DFT results

1. mercury chromium oxide HgCr2O7 (No. 145): r²SCAN+rVV10 conduction-band effective mass parallel to the ab plane 9.9 m₀, electron effective mass along the c axis 2.1 m₀
2. Mo6ZnSi (Pm-3): r²SCAN smallest molybdenum–molybdenum separation d_min 2.44 Å, nearest-neighbour Mo–Si distance 2.74 Å, nearest-neighbour Mo–Zn distance 2.74 Å
3. NaSrLaF6 (P3): HSE calculated smallest valence-to-conduction band separation at the same k-point 9.47 eV, calculated Eg^SOC 9.41 eV
4. HgSbF6 (P42/mcm): r²SCAN F 2p orbital occupancy per atom 5.6, occupied F 2p band center relative to the valence band maximum -4.94 eV
5. cadmium zinc selenide Cd4ZnSe5 (No. 160): r²SCAN+rVV10 shifted to the HSE06 gap long-wavelength refractive index 2.49, high-frequency dielectric constant 6.21, n at 589 nm 2.70, static electronic birefringence 0.015, birefringence at 589 nm 0.050, photon energy at which the direct absorption coefficient reaches 1 μm⁻¹ 1.62 eV
6. zirconium platinum germanide ZrPtGe (No. 62): r²SCAN calculated Eg^SOC 0.00 eV
7. titanium platinum tin silicide Ti2Pt2SnSi (No. 6): r²SCAN effective hole mass parallel to b 0.91 m₀, hole effective mass at 11° from the a* axis 1.4 m₀, hole effective mass mh* at 11° from [001] 2.5 m₀
8. barium zinc fluoride Ba2ZnF8 (No. 12): r²SCAN maximum spin moment within an atomic sphere 0.47 Bohr magnetons
9. InGeS3 (C2/m): r²SCAN+rVV10 shifted to the HSE06 gap calculated E_onset − Eg 0.34 eV, photon energy at which the direct absorption coefficient reaches 10 μm⁻¹ 2.76 eV, α_dir(589 nm) 3.8 per μm, ideal solar cell efficiency η (thickness L = 0.5 μm, direct absorption) 20.8 %
10. thallium strontium iodide Tl2Sr3I8 (No. 12): r²SCAN+rVV10 conduction-band effective mass 0.67 m₀
11. Ni2ScGeO6 (No. 1): r²SCAN+U energy above hull (E_hull) 70 meV per atom, ρ 5.51 g/cm3
12. Sc-Ag-Zn compound Sc2AgZn6 (No. 191): r²SCAN E_f -0.26 eV per atom
13. La-Cu-In compound La3Cu2In (No. 123): r²SCAN TCW 59 K
14. strontium manganese sulfide SrMnS2 (No. 14): r²SCAN ⟨μ_spin(Mn)⟩ including induced moments 4.78 Bohr magnetons
15. zirconium rhodium phosphide ZrRh5P (No. 123): r²SCAN compression modulus 234 GPa
16. CaRuB4 (Cmmm): r²SCAN plasma frequency 3.15 eV, Fermi velocity vF (rms) 3.57 ×10⁵ m/s, ρ·λ 18.7 ×10⁻¹⁶ Ω m², ħω_p,min 2.22 eV, ħω_p (max) 3.89 eV, electrical resistivity times electron mean free path (ρ·λ) for transport along the best axis 12.4 ×10⁻¹⁶ Ω m²